Calculated properties

* TiV4RuAg2 (No. 129): GGA-PBEsol modulus of rigidity (G) 54 GPa, Young's modulus 146 GPa
* IrHgIn2 (P42/mnm): r2SCAN+rVV10 modulus of rigidity (G) 54 GPa, Young's modulus 138 GPa
* InAlAs2 (No. 33): r2SCAN+rVV10 modulus of rigidity (G) 35 GPa, Young's modulus 90 GPa
* Cr2TiO8 (No. 12): r2SCAN+rVV10 modulus of rigidity (G) 29 GPa, Young's modulus 66 GPa
* PbSiC2 (No. 156): GGA-PBEsol modulus of rigidity (G) 96 GPa, Young's modulus 236 GPa
* In18RuMoReO36 (No. 143): r²SCAN modulus of rigidity (G) 67 GPa, Young's modulus 177 GPa
* RbBa3Sr4Ir4Ta4O24 (No. 215): r²SCAN modulus of rigidity (G) 93 GPa, Young's modulus 240 GPa
* LiV3O4 (No. 221): r²SCAN modulus of rigidity (G) 100 GPa, Young's modulus 257 GPa
* NbVO4 (No. 65): r²SCAN modulus of rigidity (G) 99 GPa, Young's modulus 259 GPa
* Fe2Co3 (No. 139): r²SCAN modulus of rigidity (G) 122 GPa, Young's modulus 304 GPa
* Hg5In2Te8 (No. 119): r2SCAN+rVV10 modulus of rigidity (G) 13 GPa, Young's modulus 35 GPa
* Li2Mo3Te4 (No. 2): r²SCAN modulus of rigidity (G) 26 GPa, Young's modulus 64 GPa
* CsTh2Te3 (No. 164): r²SCAN modulus of rigidity (G) 15 GPa, Young's modulus 41 GPa
* Ga17As15 (No. 217): r2SCAN+rVV10 modulus of rigidity (G) 33 GPa, Young's modulus 85 GPa
* Zn2TaN3 (No. 36): r2SCAN+rVV10 modulus of rigidity (G) 59 GPa, Young's modulus 159 GPa
* Tl4In2Cr3Hf3Se16 (No. 3): r²SCAN modulus of rigidity (G) 15 GPa, Young's modulus 39 GPa
* Nb2VSe4 (No. 11): r²SCAN modulus of rigidity (G) 42 GPa, Young's modulus 103 GPa
* NiGe(OH)6 (No. 2): r2SCAN+U modulus of rigidity (G) 66 GPa, Young's modulus 160 GPa
* WNiPt (No. 11): r²SCAN modulus of rigidity (G) 103 GPa, Young's modulus 276 GPa
* Co2NiGe3 (No. 12): r²SCAN modulus of rigidity (G) 93 GPa, Young's modulus 234 GPa
* Mg4Pd5Sb4 (No. 115): r2SCAN+rVV10 modulus of rigidity (G) 37 GPa, Young's modulus 98 GPa
* TlGeCl3 (No. 7): r2SCAN+rVV10 modulus of rigidity (G) 5 GPa, Young's modulus 13 GPa
* ScTiNi2Pt4 (No. 139): r²SCAN modulus of rigidity (G) 107 GPa, Young's modulus 277 GPa
* Ti2Ga5Ge (No. 134): r²SCAN modulus of rigidity (G) 84 GPa, Young's modulus 201 GPa
* RhAuSn2 (No. 51): r²SCAN modulus of rigidity (G) 39 GPa, Young's modulus 104 GPa
* Cu4Te2SeCl (No. 121): r2SCAN+rVV10 modulus of rigidity (G) 15 GPa, Young's modulus 42 GPa
* CaCoSi (No. 129): r²SCAN modulus of rigidity (G) 46 GPa, Young's modulus 112 GPa
* SrZnSi (P63/mmc): DFT-LDA modulus of rigidity (G) 42 GPa, Young's modulus 103 GPa
* LiScTe2 (No. 166): r²SCAN modulus of rigidity (G) 24 GPa, Young's modulus 58 GPa
* ZnMo3S4 (No. 1): r²SCAN modulus of rigidity (G) 45 GPa, Young's modulus 116 GPa
* LiCe2Os3 (C2/m): r²SCAN modulus of rigidity (G) 26 GPa, Young's modulus 73 GPa
* Sc2BiSb (No. 123): r²SCAN modulus of rigidity (G) 39 GPa, Young's modulus 97 GPa